First-principles data

[vdW-DF3-opt1] (010) monoclinic CoS4Ti2 surface [C2/m, monoclinic], 6.6 Å slab (remark: doubtful: it includes the strain energy of another functional's geometry): E_surf = 1.13 J m⁻²
[LDA] (100) tetragonal CaCuGa2Pt surface [I-4m2, tetragonal], 8.2 Å slab (remark: doubtful: it includes the strain energy of another functional's geometry): E_surf = 1.08 J m⁻²
[rev-vdW-DF2] monoclinic Al6Co5 [C2/m, monoclinic], Ga-on-Al substitution (Ga_Al) (12-fold site), 1/18 substitution (remark: doubtful: it includes the strain energy of another functional's geometry): substitution energy E_sub = 0.42 eV
[PBEsol] tetragonal AlIr2W [P4/mmm, tetragonal] (remark: without LO-TO splitting): top zone-centre optical mode = 369 1/cm
[LDA] monoclinic Ag2F10Mg3Zn [Cm, monoclinic]: ΔE_f = -2.85 eV/atom
[HSE06+D3(BJ)] I2PdSe6, As-on-Se substitution (As_Se) (site 2 of 3) in a sheet, 1/24 substitution: computed largest gap near E_F = 1.490 eV, computed energy gap between occupied and unoccupied states = 1.490 eV, total spin magnetic moment of the cell = 1 Bohr magnetons, maximum site-projected spin moment = 0.425 Bohr magnetons
[HSEsol] monoclinic La2O6ScTi [P2_1/c, monoclinic]: computed E_gap = 1.98 eV
[HSE06] monoclinic OTi2Zn [P2_1/m, monoclinic], neutral N at an interstitial site (N_i), 32-atom supercell, elemental reference states (remark: doubtful: it includes the strain energy of another functional's geometry): energy of formation = -1.78 eV
[HSE06] orthorhombic Ge3Si2Sn [Pmm2, orthorhombic], neutral Si vacancy (V_Si) (next to 2 Si and 2 Sn), 24-atom supercell, elemental reference states (remark: doubtful: it includes the strain energy of another functional's geometry): energy of formation = 2.69 eV
[HSEsol] (100) monoclinic Au3Sn4 surface [C2/m, monoclinic], 11.3 Å slab (remark: doubtful: it includes the strain energy of another functional's geometry): E_surf = 0.82 J m⁻²
[r2SCAN] (11-20) rhombohedral AlSbTeZn surface [R3m, rhombohedral], 8.7 Å slab: E_surf = 0.48 J m⁻²
[mBEEF] spinel Ga2O4Zn [Fd-3m, cubic], Re-on-Ga substitution (Re_Ga), 25% Re doping: total spin magnetic moment of the cell = 2.083 Bohr magnetons, maximum site-projected spin moment = 1.777 Bohr magnetons
[r2SCAN] La8Ge3Se5 [R-3m], neutral Se vacancy (site 2 of 3), 32-atom cell: electronic DOS in a window of about ±0.4 eV centered on the Fermi energy = 0.367 states/eV per atom
[r2SCAN] InS3Sc, neutral Sc vacancy (V_Sc) in a sheet, 20-atom simulation cell: total spin magnetic moment of the cell = 1 Bohr magnetons
[LDA] (100) tetragonal AsCr3N surface [I4/mcm, tetragonal], 5.3 Å slab (remark: doubtful): E_vac − E_F = 3.60 eV
[r2SCAN] monoclinic AlNbO4 [C2/m, monoclinic]: computed largest gap near E_F = 4.023 eV, computed energy gap between occupied and unoccupied states = 4.023 eV